| Crystal | Symmetry | Theory | Result |
|---|---|---|---|
| C4 La1 Y1 | #65 | r2SCAN meta-GGA | electronic DOS in a window of about ±0.4 eV centered on the Fermi energy 0.298 states/eV per atom; max. Γ phonon freq. (computed cell) 1709 1/cm; formation energy referenced to the I4/mmm phases of YC2 and LaC2 49.42 meV/atom |
| Co2 Ge2 Lu1 | #69 | HSE06 hybrid DFT | electronic DOS in a window of about ±0.4 eV centered on the Fermi energy 0.247 states/eV per atom |
| Ti2Mo2S5Te3 | P3m1 | optB86b-vdW | electronic DOS in a window of about ±0.4 eV centered on the Fermi energy 0.477 states/eV per atom |
| WCoNiSi3 | Pmm2 | DFT (PBEsol) | electronic DOS in a window of about ±0.4 eV centered on the Fermi energy 0.604 states/eV per atom |
| Ag3 Al2 Au3 Ga1 Y3 | #44 | r2SCAN+SOC | electronic DOS in a window of about ±0.4 eV centered on the Fermi energy 0.353 states/eV per atom |
| Hf3InN | Cmcm | r2SCAN+SOC | electronic DOS in a window of about ±0.4 eV centered on the Fermi energy 0.468 states/eV per atom |
| Fe2 Mn2 N1 | #123 | rev-vdW-DF2 | electronic DOS in a window of about ±0.4 eV centered on the Fermi energy 1.149 states/eV per atom; spin polarization near EF -18.00 %; maximum site-projected spin moment 2.961 μ_B |
| Mg1 Mn1 Pt2 | #47 | PBEsol+SOC | electronic DOS in a window of about ±0.4 eV centered on the Fermi energy 0.386 states/eV per atom; maximum site-projected spin moment 3.813 μ_B; maximum on-site orbital magnetic moment (absolute value) 0.030 μ_B |
| Al4 Ni1 Pt1 | #10 | DFT (PBEsol) | electronic DOS in a window of about ±0.4 eV centered on the Fermi energy 0.356 states/eV per atom |
| Bi4 Sc7 Zr1 | #121 | HSE06 hybrid DFT | electronic DOS in a window of about ±0.4 eV centered on the Fermi energy 0.619 states/eV per atom |
| Ag8 Ge1 | #139 | r2SCAN-L | electronic DOS in a window of about ±0.4 eV centered on the Fermi energy 0.278 states/eV per atom |
| Hf2ZrCo3Ni3Ga3 | Imm2 | DFT (PBEsol) | electronic DOS in a window of about ±0.4 eV centered on the Fermi energy 0.812 states/eV per atom; spin polarization near EF -2.58 %; maximum site-projected spin moment 0.177 μ_B; formation energy referenced to the F-43m phases of HfCoNiGa and ZrCoNiGa 0.124 meV/atom |